First-principles data

rock-salt lead monoselenide(001) slab in Fm$\bar{3}$m, #225, 9.3 Å thick film
functional: DFT (PBE)
CBM depth below vacuum: 3.81 eV
experiment: PbSe (Fm-3m): electron affinity 4.2 eV